First-principles data

Compound & Space group & Case & Functional & Result \\
\hline
MnAsSeS$_{3}$ & P$\bar{1}$, no. 2 & - & PBEsol+DMFT & largest lasting moment of a d shell in the paramagnet 2.527 μB; largest instantaneous moment of a d shell 2.901 μB \\
KInP & P$\bar{1}$, no. 2 & - & r2SCAN+D3(BJ) & hole mass (harmonic mean over directions) 1.006 m_e \\
AgCrTe$_{2}$ & R$\bar{3}$m, no. 166 & (11$\bar{2}$0) face, 5.9 Å thick film & PBEsol & density of states within about 0.2 eV of the Fermi level 0.290 states/eV per atom; spin polarisation near the Fermi level 95.58 %; largest spin moment on one atom 3.283 μB \\
Ba$_{2}$AuSb & P4/mmm, no. 123 & - & HISS & bulk modulus 33 GPa \\